crystal  symmetry  functional  shortest distance from Ag to its first shell of neighbours [Å]  longest distance from Ag to its first shell of neighbours [Å]
W3Ag  P2/m, #10  DFT-PBE  2.701  3.257